Simulation summary

According to r²SCAN, an In atom (bonded to 6 O; 2.51 Å from the defect) at interstitial H (charge -1; as a hydroxyl; nearest metals In at 2.5 Å, In at 2.5 Å, In at 2.6 Å, In at 2.8 Å and In at 3.2 Å) in a-InGaO (In:Ga = 3:1) (remark: such values missed their lab check, which had only other elements; a learned potential made the glass; metals trap two of the electrons, and in HSE06 such forms are almost never as stable as charge +1; includes a lasting rearrangement of the glass) has a C_Q(¹¹⁵In) of 158 MHz and a quadrupolar asymmetry parameter η_Q of 0.63.
According to HSE06 on r2SCAN geometries, an In atom (bonded to 5 O; 3.87 Å from the defect) at interstitial H (charge -1; as H on metal; nearest metals Zn at 1.6 Å, Ga at 1.7 Å, Ga at 3.2 Å, Ga at 3.5 Å and Zn at 3.6 Å) in amorphous phase of In-Ga-Zn-O with 2:3:1 cation stoichiometry (remark: such values missed their lab check, which had only other elements; a learned potential made the glass; usually not the lowest form at this charge) has a C_Q(¹¹⁵In) of 141 MHz.
According to LAK on r2SCAN geometries, an In atom (bonded to 5 O; 3.00 Å from the defect) at interstitial H (charge +1; as a hydroxyl; nearest metals Zn at 2.4 Å, Zn at 2.4 Å, In at 2.6 Å, Ga at 2.7 Å and In at 2.9 Å) in amorphous phase of In-Ga-Zn-O with 5:1:6 cation stoichiometry (remark: such values missed their lab check, which had only other elements; a learned potential made the glass) has a C_Q(¹¹⁵In) of 197 MHz.
At the r²SCAN level, an In atom (bonded to 6 O; 3.61 Å from the defect) at an O vacancy (charge 0; the missing O was bonded to 2 In and 1 Zn; nearest metals Zn at 1.3 Å, In at 2.1 Å, In at 2.2 Å, Ga at 2.9 Å and Ga at 3.0 Å) in amorphous phase of In-Ga-Zn-O with 2:1:3 cation stoichiometry (remark: such values missed their lab check, which had only other elements; a learned potential made the glass) shows a C_Q(¹¹⁵In) of -220 MHz and a quadrupolar asymmetry parameter η_Q of 0.57.
According to r²SCAN, an In atom (bonded to 6 O; 3.45 Å from the defect) at an O vacancy holding two H (charge 0; as two H on metals; the missing O was bonded to 1 In and 2 Ga; nearest metals Ga at 2.1 Å, In at 2.1 Å, Ga at 2.4 Å, Ga at 3.2 Å and In at 3.7 Å) in amorphous In-Ga-Zn oxide (In:Ga:Zn = 3:2:1) (remark: such values missed their lab check, which had only other elements; a learned potential made the glass) has a C_Q(¹¹⁵In) of 300 MHz and a quadrupolar asymmetry parameter η_Q of 0.72.
According to r²SCAN, an In atom (bonded to 5 O; 3.98 Å from the defect) at an O vacancy holding one H (charge -1; as H on metal; the missing O was bonded to 3 In; nearest metals In at 1.7 Å, In at 2.0 Å, In at 2.3 Å, In at 2.9 Å and Zn at 3.4 Å) in a-InZnO (In:Zn = 5:1) (remark: such values missed their lab check, which had only other elements; a learned potential made the glass; the structure isn't a minimum in HSE06; it may ionize in a larger cell; metals trap two of the electrons, and in HSE06 such forms are almost never as stable as charge +1) has a C_Q(¹¹⁵In) of -132 MHz and a quadrupolar asymmetry parameter η_Q of 0.72.
According to r²SCAN, an In atom (bonded to 5 O; 3.75 Å from the defect) at an O vacancy holding one H (charge +1; as H on metal; the missing O was bonded to 3 In and 1 Zn; nearest metals In at 1.9 Å, In at 2.3 Å, In at 2.3 Å, Zn at 2.7 Å and In at 3.3 Å) in a-InZnO (In:Zn = 2:1) (remark: such values missed their lab check, which had only other elements; a learned potential made the glass) has a C_Q(¹¹⁵In) of 172 MHz and a quadrupolar asymmetry parameter η_Q of 0.37.
At the HSE06 on r2SCAN geometries level, an In atom (with a share of the trapped electrons; neighbours O at 2.12, 2.19, 2.20 and 2.27 Å; nearest metal In at 2.77 Å; 3.79 Å from the defect) at interstitial H (charge -1; as a hydroxyl; nearest metals In at 2.4 Å, In at 2.5 Å, In at 2.5 Å, In at 2.6 Å and Ga at 3.0 Å) in a-InGaO (In:Ga = 2:1) (remark: such values missed their lab check, which had only other elements; a learned potential made the glass; metals trap two of the electrons, and in HSE06 such forms are almost never as stable as charge +1; includes a lasting rearrangement of the glass) shows a C_Q(¹¹⁵In) of -213 MHz and a quadrupolar asymmetry parameter η_Q of 0.13.
According to HSE06 on r2SCAN geometries, an In atom (bonded to 6 O at 2.10 to 2.35 Å) in amorphous In2O3 (defect-free, quenched sample 6) (remark: such values missed their lab check, which had only other elements; a learned potential made the glass) has a C_Q(¹¹⁵In) of 183 MHz.
According to r²SCAN, an In atom (bonded to 6 O at 2.08 to 2.23 Å) in amorphous phase of In-Ga-Zn-O with 4:1:1 cation stoichiometry (defect-free, quenched sample 5) (remark: such values missed their lab check, which had only other elements; a learned potential made the glass) has a C_Q(¹¹⁵In) of 180 MHz and a quadrupolar asymmetry parameter η_Q of 0.48.
According to HSE06 on r2SCAN geometries, an In atom (bonded to 6 O; 3.95 Å from the defect) at interstitial H (charge +1; as a hydroxyl; nearest metals Ga at 2.4 Å, Ga at 2.5 Å, In at 3.0 Å, Ga at 3.2 Å and Ga at 3.3 Å) in a-InGaO (In:Ga = 1:2) (remark: such values missed their lab check, which had only other elements; a learned potential made the glass; includes a lasting rearrangement of the glass) has a C_Q(¹¹⁵In) of 143 MHz.
According to HSE06 on r2SCAN geometries, an In atom (neighbours O at 2.08, 2.10, 2.12, 2.14 and 2.35 Å; nearest metal Zn at 3.00 Å; 2.36 Å from the defect) at an O vacancy (charge +2; the missing O was bonded to 2 In and 2 Zn; nearest metals In at 2.4 Å, Zn at 2.5 Å, Zn at 2.7 Å, In at 2.8 Å and Zn at 2.9 Å) in a-InZnO (In:Zn = 1:2) (remark: such values missed their lab check, which had only other elements; a learned potential made the glass; includes a lasting rearrangement of the glass) has a C_Q(¹¹⁵In) of 156 MHz and a quadrupolar asymmetry parameter η_Q of 0.76.
According to LAK on r2SCAN geometries, an In atom (bonded to 5 O; 3.24 Å from the defect) at interstitial H (charge +1; as a hydroxyl; nearest metals In at 2.7 Å, In at 2.7 Å, In at 2.7 Å, In at 3.2 Å and In at 3.2 Å) in amorphous In-Ga-Zn oxide (In:Ga:Zn = 10:1:1) (remark: such values missed their lab check, which had only other elements; a learned potential made the glass; the structure isn't a minimum in HSE06) has a C_Q(¹¹⁵In) of 248 MHz.
At the r²SCAN level, an In atom (bonded to 6 O; 2.70 Å from the defect) at an O vacancy holding two H (charge +2; as one H on metal and a hydroxyl; the missing O was bonded to 2 In and 2 Zn; nearest metals In at 1.9 Å, Zn at 2.1 Å, Zn at 2.2 Å, Ga at 3.1 Å and In at 3.2 Å) in amorphous phase of In-Ga-Zn-O with 1:1:4 cation stoichiometry (remark: such values missed their lab check, which had only other elements; a learned potential made the glass; the sign means little, as η is near 1) shows a C_Q(¹¹⁵In) of 228 MHz and a quadrupolar asymmetry parameter η_Q of 0.92.
According to HSE06 on r2SCAN geometries, an In atom (bonded to 5 O; 1.96 Å from the defect) at an O vacancy (charge +2; the missing O was bonded to 3 In and 1 Zn; nearest metals In at 2.0 Å, Zn at 2.3 Å, In at 2.4 Å, In at 2.7 Å and In at 3.5 Å) in a-InZnO (In:Zn = 1:3) (remark: such values missed their lab check, which had only other elements; a learned potential made the glass; includes a lasting rearrangement of the glass) has a C_Q(¹¹⁵In) of 277 MHz.
According to LAK on r2SCAN geometries, an In atom (bonded to 6 O; 3.98 Å from the defect) at an O vacancy (charge +2; the missing O was bonded to 4 Zn; nearest metals Zn at 1.9 Å, Zn at 1.9 Å, Zn at 2.1 Å, Zn at 2.3 Å and Zn at 3.4 Å) in a-InZnO (In:Zn = 1:5) (remark: such values missed their lab check, which had only other elements; a learned potential made the glass; includes a lasting rearrangement of the glass; the sign means little, as η is near 1) has a C_Q(¹¹⁵In) of -68 MHz.
According to LAK on r2SCAN geometries, an In atom (bonded to 6 O; 3.18 Å from the defect) at an O vacancy with one H 3.9 Å away (charge -1; as H on metal; the missing O was bonded to 1 In, 2 Ga and 1 Zn; the metals nearest to the vacant site are Ga at 1.8 Å, In at 2.0 Å, In at 2.2 Å, Zn at 2.5 Å and In at 3.2 Å) in amorphous phase of In-Ga-Zn-O with 1:2:1 cation stoichiometry (remark: such values missed their lab check, which had only other elements; a learned potential made the glass; the structure isn't a minimum in HSE06; metals trap two of the electrons, and in HSE06 such forms are almost never as stable as charge +1) has a C_Q(¹¹⁵In) of -262 MHz.
According to HSE06 on r2SCAN geometries, an In atom (bonded to 6 O; 3.95 Å from the defect) at interstitial H (charge -1; as a hydroxyl; nearest metals In at 2.6 Å, Zn at 2.6 Å, In at 2.6 Å, In at 2.9 Å and Zn at 2.9 Å) in a-InZnO (In:Zn = 1:1) (remark: such values missed their lab check, which had only other elements; a learned potential made the glass; metals trap two of the electrons, and in HSE06 such forms are almost never as stable as charge +1; includes a lasting rearrangement of the glass) has a C_Q(¹¹⁵In) of 323 MHz.
At the LAK on r2SCAN geometries level, an In atom (bonded to 5 O; 3.84 Å from the defect) at an O vacancy (charge 0; the missing O was bonded to 3 Ga; nearest metals Ga at 1.4 Å, Ga at 1.7 Å, Ga at 2.4 Å, Ga at 3.5 Å and In at 3.6 Å) in amorphous phase of In-Ga-Zn-O with 1:4:1 cation stoichiometry (remark: such values missed their lab check, which had only other elements; a learned potential made the glass) shows a C_Q(¹¹⁵In) of -277 MHz.
According to HSE06 on r2SCAN geometries, an In atom (bonded to 6 O; 2.61 Å from the defect) at interstitial H (charge +1; as a hydroxyl; nearest metals Ga at 2.4 Å, In at 2.6 Å, In at 2.6 Å, In at 2.7 Å and In at 2.9 Å) in a-InGaO (In:Ga = 1:1) (remark: such values missed their lab check, which had only other elements; a learned potential made the glass) has a C_Q(¹¹⁵In) of 155 MHz.
According to LAK on r2SCAN geometries, an In atom (with a share of the trapped electrons; neighbours O at 2.13, 2.17 and 2.17 Å; nearest metal In at 2.90 Å; 3.88 Å from the defect) at interstitial H (charge -1; as a hydroxyl; nearest metals Zn at 2.6 Å, Zn at 2.7 Å, Ga at 2.7 Å, In at 2.8 Å and Ga at 2.9 Å) in amorphous phase of In-Ga-Zn-O with 1:3:2 cation stoichiometry (remark: such values missed their lab check, which had only other elements; a learned potential made the glass; metals trap two of the electrons, and in HSE06 such forms are almost never as stable as charge +1) has a C_Q(¹¹⁵In) of -305 MHz and a quadrupolar asymmetry parameter η_Q of 0.39.
According to HSE06 on r2SCAN geometries, an In atom (bonded to 5 O; 2.65 Å from the defect) at an O vacancy (charge 0; the missing O was bonded to 1 In and 2 Ga; nearest metals Ga at 1.3 Å, Ga at 1.4 Å, In at 2.6 Å, Ga at 3.3 Å and In at 3.7 Å) in a-InGaO (In:Ga = 1:5) (remark: such values missed their lab check, which had only other elements; a learned potential made the glass) has a C_Q(¹¹⁵In) of 236 MHz.
According to LAK on r2SCAN geometries, an In atom (bonded to 5 O; to 6 O without the defect; 2.48 Å from the defect) at an O vacancy (charge +2; the missing O was bonded to 3 In; nearest metals In at 2.3 Å, In at 2.4 Å, In at 2.5 Å, Zn at 3.2 Å and In at 3.4 Å) in amorphous phase of In-Ga-Zn-O with 2:1:2 cation stoichiometry (remark: such values missed their lab check, which had only other elements; a learned potential made the glass; includes a lasting rearrangement of the glass; the sign means little, as η is near 1) has a C_Q(¹¹⁵In) of 183 MHz.
At the LAK on r2SCAN geometries level, an In atom (bonded to 6 O; 2.67 Å from the defect) at interstitial H (charge -1; as a hydroxyl; nearest metals Ga at 2.5 Å, In at 2.7 Å, Ga at 2.7 Å, In at 2.9 Å and Ga at 3.1 Å) in amorphous phase of In-Ga-Zn-O with 3:1:1 cation stoichiometry (remark: such values missed their lab check, which had only other elements; a learned potential made the glass; it may ionize in a larger cell; metals trap two of the electrons, and in HSE06 such forms are almost never as stable as charge +1; includes a lasting rearrangement of the glass) shows a C_Q(¹¹⁵In) of 153 MHz.
According to r²SCAN, an In atom (bonded to 6 O at 2.15 to 2.28 Å) in amorphous phase of In-Ga-Zn-O with 5:1:3 cation stoichiometry (defect-free, quenched sample 5) (remark: such values missed their lab check, which had only other elements; a learned potential made the glass; the sign means little, as η is near 1) has a C_Q(¹¹⁵In) of -73 MHz and a quadrupolar asymmetry parameter η_Q of 0.94.
At the LAK on r2SCAN geometries level, an In atom (bonded to 6 O; 3.62 Å from the defect) at an O vacancy (charge 0; the missing O was bonded to 3 In and 1 Ga; nearest metals In at 1.5 Å, Ga at 1.8 Å, In at 2.3 Å, In at 2.4 Å and Zn at 3.0 Å) in amorphous phase of In-Ga-Zn-O with 3:1:2 cation stoichiometry (remark: such values missed their lab check, which had only other elements; a learned potential made the glass; it may ionize in a larger cell) shows a C_Q(¹¹⁵In) of 225 MHz.